According to optB88-vdW//rev-vdW-DF2, CHOH adsorbed on Ru(0001) precovered with 1.3 dmbd per nm² (1.59 nm² cell, dmbd: 2,3-dimethylbutadiene) (remark: the same calculation in rev-vdW-DF2 missed its lab check on clean surfaces; an adsorbed state may be short-lived; the clean surface's cell may differ in width) has an adsorption energy difference from the bare surface (positive if weaker) of 0.06 eV.